compound; symmetry; system; method; result; measured
CdMg3Sb8; C222; temperature: 900, bands: hse06, carriers: electrons, doping: 19; phonons at Γ and the response to a field (r2SCAN+rVV10); "low-frequency dielectric constant used as input to AMSET 18.7; effective polar-mode energy Epo 16 meV"; -
ε-Mn4N; -; -; r2SCAN meta-GGA; enthalpy of formation -0.3 eV atom⁻¹; formation enthalpy -30.3 kcal/mol (298 K)